DFT results

When monoclinic Cu₂ScSe₃ (No. 12) is calculated with r²SCAN, the mean Bader charge on copper atoms is 0.40 e, the mean Bader charge on scandium atoms is 1.74 e and the mean Bader charge on selenium atoms is -0.84 e.

When KLi2(OH)3 (P21/m) is calculated with r2SCAN with spin–orbit coupling, the SOC-induced valence-band spin splitting is 0.00 meV, the valence-band spin-splitting coefficient α is 0.00 eV Å, the magnitude of the conduction-band spin splitting is 0.00 meV and the SOC-induced spin-splitting parameter α (conduction band) is 0.00 eV Å.

We ran r²SCAN on Rb2K2OsO4 (C2/m) and found that its E(VB) − E(VB−1) in the spin channel of the valence-band maximum is 0.00 eV.

We ran r2SCAN shifted to the HSE06 gap on monoclinic Na₂AgUS₄ (No. 10) and found that its refractive index at 589 nm nearly normal to the ab plane is 2.57, its refractive index along the b axis at 589 nm is 3.01 and its n (λ = 589 nm, E at 9° to a) is 3.57.

When monoclinic Be₃(PO₄)₂·2H₂O (No. 15) is calculated with r²SCAN, the B/G is 1.38, the longitudinal wave speed cL is 6.76 km s⁻¹, the vt is 4.10 km s⁻¹, the mean sound velocity vm is 4.53 km s⁻¹, the TD is 646 K and the glass limit of κ_lat is 1.9 W/m-K.

We ran r2SCAN+rVV10 on FrAmPo2 (R-3m) and found that its mean atoms-in-molecules (AIM) basin volume for Fr is 46.7 Å^3, its mean atoms-in-molecules (AIM) basin volume for Am is 24.8 Å^3 and its mean atoms-in-molecules (AIM) basin volume for Po is 53.4 Å^3.

We ran r²SCAN on orthorhombic PtGeAs (No. 61) and found that its c-axis hole mass mh,c is 0.11 m_0, its hole effective mass along the a axis is 0.37 m_0 and its hole mass along the b-axis is 0.75 m_0.

When orthorhombic Sr₃InBi₃ (No. 62) is calculated with r2SCAN+rVV10, the elastic stiffness constant C11 is 57.0 GPa, the elastic stiffness constant C12 is 24.6 GPa, the elastic stiffness constant C13 is 19.8 GPa, the elastic stiffness constant C22 is 66.6 GPa, the elastic stiffness constant C23 is 18.1 GPa and the elastic stiffness constant C33 is 49.6 GPa.

We ran r2SCAN+rVV10 on monoclinic Cu₂HfSe₃ (No. 11) and found that its elastic stiffness constant C11 is 35.3 GPa, its elastic stiffness constant C12 is 18.5 GPa, its elastic stiffness constant C13 is 21.1 GPa, its elastic stiffness constant C22 is 129 GPa, its elastic stiffness constant C23 is 25.3 GPa and its elastic stiffness constant C33 is 74.1 GPa.

When ZnSb2O6 (P-31m) is calculated with r²SCAN, the electron eff. mass (ab plane) is 0.25 m_0 and the electron effective mass along c is 0.29 m_0.

We ran r2SCAN+U on trigonal LaMo(PO₄)₂ (No. 164) and found that its m*_DOS (electrons) is 15 m_0, its effective density of states in the conduction band at 300 K is 1.5e+21 cm^-3, its energy difference from the first conduction band to the next with the same spin is 0.00 eV, its hole effective mass is 4.1 m_0, its hole density-of-states effective mass is 9.8 m_0 and its effective density of states in the valence band at 300 K is 7.7e+20 cm^-3.

We ran r²SCAN on rhombohedral Ti₃IrSe₆ (No. 148) and found that its mean atoms-in-molecules (AIM) basin volume for Ti is 9.9 Å^3, its mean atoms-in-molecules (AIM) basin volume for Ir is 17.4 Å^3 and its mean atoms-in-molecules (AIM) basin volume for Se is 25.0 Å^3.